Mg3CdTe4 (space group P-43m, #215), Li interstitial (Li_i), ordered alloy | DD-RSH-CAM (remark: the guest may have taken a host atom's site; this charge state isn't settled) | d_min(Li–Te), q = -1: 2.65 Å